Formula  Space group  Case  Functional  Remark  Result
(110) cubic intermetallic MnZn surface  Pm3̄m, No. 221  film thickness 6.2 Å  GGA-PBEsol  -  E_vac − EF 4.8 eV
trigonal GaAl₅N₆ (gallium aluminum nitride)  P31m, No. 157  (101̄0) face, film thickness 14.1 Å  GGA-PBEsol  -  avg. NN distance rNN 1.865 Å; extent of the slab's atomic coordinates along the surface normal 12.61 Å; minimum atomic pair distance r_min 1.789 Å
cubic intermetallic Be₄PdZn  F4̄3m, No. 216  Ni-on-Zn substitution, substitution level 1/4  vdW-DF-C09  doubtful: it includes the strain energy of another functional's geometry  ΔE_sub -0.1 eV
Janus SSeSn  P3m1, No. 156  two-dimensional (2D) nanosheet, thickness 1 layer  PBE+D3  doubtful  ionization energy 6.3 eV